SF6 on F-terminated monoclinic HfO2(-111), 18.3 F per nm², coverage 0.76 per nm², intact
functional: r²SCAN+rVV10
remark: not checked against measurements; the surface is metastable, as it has a lower form
adsorption energy, defined as E(adsorbate/surface) − E(surface) − E(free adsorbate): -0.36 eV

CH2 adsorption complex on clean Ir(111), coverage 0.98 per nm², intact
functional: rev-vdW-DF2
remark: the same calculation in r2SCAN+rVV10 missed its lab check; at best metastable, as a reacted form is lower in r2SCAN+rVV10
adsorption energy, defined as E(adsorbate/surface) − E(surface) − E(free adsorbate): -4.40 eV

TaCl5 adsorbed on the chlorine-terminated Si0.5Ge0.5(100) surface with a (2×1) dimer reconstruction and a single Cl on each dimer atom, coverage 0.82 per nm², intact
functional: r²SCAN+rVV10
remark: not checked against measurements; one random arrangement of the alloy
adsorption energy, defined as E(adsorbate/surface) − E(surface) − E(free adsorbate): -0.45 eV

CH3CH2CHCH2 on Rh(211)
functional: optB88-vdW//rev-vdW-DF2
remark: the same calculation in rev-vdW-DF2 missed its lab check
energy of adsorption (negative = exothermic): -1.73 eV
ΔE_form (ref. CH4(g) and H2(g)): 1.70 eV

AlMe3 adsorbed on β-Si3N4(0001) with 6.0 F and 6.0 NH per nm², coverage 0.67 per nm², intact
functional: RPBE-D3//r²SCAN+rVV10
remark: not checked against measurements; counts from the monomer, though the vapour can be largely dimers; at best metastable, as a reacted form is lower in r2SCAN+rVV10
adsorption energy, defined as E(adsorbate/surface) − E(surface) − E(free adsorbate): -0.58 eV

Zr(NEtMe)4 adsorbed on α-cristobalite SiO2(101) with 2.4 OSiMe3 and 2.4 OH per nm², coverage 0.61 per nm², intact
functional: ωB97M-V//r²SCAN+rVV10
remark: not checked against measurements; one of several forms of this termination
adsorption energy, defined as E(adsorbate/surface) − E(surface) − E(free adsorbate): -1.07 eV

SiMe2Cl2 adsorbed on bare NiAl(110), coverage 1.08 per nm², intact
functional: rev-vdW-DF2
remark: the same calculation in r2SCAN+rVV10 missed its lab check; at best metastable, as a reacted form is lower in r2SCAN+rVV10
adsorption energy, defined as E(adsorbate/surface) − E(surface) − E(free adsorbate): -0.41 eV

AlMe3 adsorbed on GaN(0001), with OH on three in four of the top Ga atoms and H2O on the rest, coverage 0.95 per nm², intact
functional: rev-vdW-DF2//r²SCAN+rVV10
remark: not checked against measurements; the slab has an unscreened polarization field; counts from the monomer, though the vapour can be largely dimers; the surface is metastable, as it has a lower form; at best metastable, as a reacted form is lower in r2SCAN+rVV10
adsorption energy, defined as E(adsorbate/surface) − E(surface) − E(free adsorbate): -1.08 eV

Cl2 adsorbed on Si(100)-(2×1), with one F on each dimer atom, coverage 0.85 per nm², intact
functional: ωB97M-V//r²SCAN+rVV10
remark: not checked against measurements; at best metastable, as a reacted form is lower in r2SCAN+rVV10
adsorption energy, defined as E(adsorbate/surface) − E(surface) − E(free adsorbate): -0.22 eV

cyclo[CH2CH2CH2CH2CHCH] adsorbed on Cu(111)
functional: r²SCAN+rVV10//rev-vdW-DF2
remark: the same calculation in rev-vdW-DF2 missed its lab check
energy of adsorption (negative = exothermic): -0.83 eV
ΔE_form (ref. CH4(g) and H2(g)): 5.09 eV

cyclo[CH(CH2CH3)CH2CH2CH2CH2] adsorbed on Co(0001)
functional: rev-vdW-DF2
remark: this method missed its lab check
energy of adsorption (negative = exothermic): -0.71 eV
ΔE_form (ref. CH4(g) and H2(g)): 3.92 eV

CH2NH adsorbed on Si-terminated IrSi(011) (axes b < a < c)
functional: r²SCAN+rVV10//rev-vdW-DF2
remark: the same calculation in rev-vdW-DF2 missed its lab check
energy of adsorption (negative = exothermic): -1.98 eV
formation energy relative to CH4(g), NH3(g) and H2(g): 0.71 eV